- Al2RhFe (P4/mmm, no. 123): r²SCAN formation energy -0.66 eV/atom
- Ni9N (Cmmm, no. 65): r²SCAN formation energy 0.05 eV/atom
- W7Si3 (P4/nmm, no. 129): r²SCAN formation energy -0.14 eV/atom
- Mg3ScAlN4 (C2/c): r²SCAN formation energy -1.34 eV/atom
- CsTaSeS2 (Cmc21): r²SCAN+rVV10 formation energy -1.31 eV/atom
- NiHgO2 (P6_3/mmc, no. 194): r²SCAN+U formation energy -0.84 eV/atom
- RuCuO5 (C2/c, no. 15): r²SCAN+rVV10 formation energy -0.59 eV/atom
- Ni2LaNO5 (P1, no. 1): r²SCAN+U formation energy -1.68 eV/atom
- LaHfO6As (P-1, no. 2): r²SCAN+rVV10 formation energy -3.04 eV/atom
- Nb2ZrO7 (Cm, no. 8): r²SCAN+rVV10 formation energy -3.13 eV/atom
- Cu2NiGeP4 (P2_1, no. 4): r²SCAN+rVV10 formation energy -0.18 eV/atom
- Bi2SO5 (Cc, no. 9): r²SCAN+rVV10 formation energy -1.47 eV/atom